DFT-r2SCAN predicts that monoclinic IrSc2Si (space group #11) has a density of electronic states at εF of 0.45 per eV per atom. DFT-r2SCAN predicts that monoclinic Ag3Au6Ga (space group #11) has a density of electronic states at εF of 0.28 per eV per atom. DFT-r2SCAN gives cubic NbOZr3 (space group #221) a density of electronic states at εF of 0.54 per eV per atom. DFT-r2SCAN predicts that tetragonal Cr3Pd12V (space group #123) has a density of electronic states at εF of 1.13 per eV per atom. DFT-r2SCAN gives Ca2Mg5Ag3 (space group Cmc21) a density of electronic states at εF of 0.49 per eV per atom. DFT-r2SCAN predicts that orthorhombic NiPu2S5Zr (space group #36) has a density of electronic states at εF of 0.093 per eV per atom. DFT-r2SCAN gives tetragonal Ag4BiMg5 (space group #123) a density of electronic states at εF of 0.28 per eV per atom. DFT-r2SCAN predicts that rhombohedral Al7Au3Sm (space group #167) has a density of electronic states at εF of 0.18 per eV per atom. DFT-r2SCAN predicts that monoclinic CuGe3Sr3 (space group #12) has a density of electronic states at εF of 0.33 per eV per atom. DFT-r2SCAN gives monoclinic Ca2Ga6Rh (space group #12) a density of electronic states at εF of 0.24 per eV per atom. DFT-r2SCAN gives monoclinic BiCa8Pt2 (space group #12) a density of electronic states at εF of 0.51 per eV per atom. DFT-r2SCAN gives ScTiNb (space group P4/nmm) a density of electronic states at εF of 0.87 per eV per atom. DFT-r2SCAN predicts that orthorhombic YZnZr2 (space group #71) has a density of electronic states at εF of 0.72 per eV per atom. DFT-r2SCAN predicts that tetragonal AuBaPtZn2 (space group #107) has a density of electronic states at εF of 0.43 per eV per atom. DFT-r2SCAN predicts that orthorhombic CoHf3 (space group #44) has a density of electronic states at εF of 0.80 per eV per atom. DFT-r2SCAN gives monoclinic Al3C3Cr4W2 (space group #15) a density of electronic states at εF of 0.48 per eV per atom.